DFT results

Formula & Space group & Method & Remark & Formation energy [eV/atom] \\
\hline
NbWSe4 & P-6m2 & DFT-PBE & doubtful: it includes the strain energy of another functional's geometry & -0.66 \\